Computed values

r2SCAN+rVV10 predicts that the reaction Si-CH3 + H2 → Si-H + CH4 of one molecule with one Si-CH3 bond in porous methylated silica glass (SiCOH) containing two CH3 groups per three Si (modeled by Si$_{27}$C$_{18}$O$_{45}$H$_{54}$) (for one representative 1.84 Å Si–C bond, attacked Si coordinated by 3 O and 1 C, leaving C by 3 H and 1 Si, at 111°, 111° and 112° to the breaking bond) (remark: this method missed its lab check on reaction energies; the glass is a bond-switching model) has a Gibbs energy of reaction Δ$_{r}$G (25 °C, by-product as a free gas, all partial pressures 1 bar) of 0.06 eV, a Gibbs energy of reaction Δ$_{r}$G (400 °C, by-product as a free gas, all partial pressures 1 bar) of 0.03 eV and a Gibbs energy of reaction Δ$_{r}$G (900 °C, by-product as a free gas, all partial pressures 1 bar) of 0.04 eV.